At the HLE16 level, SrAlInSnO6 (No. 146) shows a calculated band gap of 4.01 eV.
According to HSEsol, Y3PtGa3Si2 (P-62m) has a calculated band gap of 0.00 eV.